Within PBEsol + Landauer transport, the CsCl-type NiAl Σ3 (112)[1-10] symmetric tilt boundary with Co replacing Al (areal solute density 1.24 atoms/nm²) (remark: the same calculation in r2SCAN missed its lab check on pure metals' clean boundaries; the functionals differ widely on the added resistance; what a magnetic solute adds depends strongly on the functional; may not be converged) is found to have a specific resistance for spin-up electrons of 0.668 fΩ m² and a spin-down RA product of 0.998 fΩ m².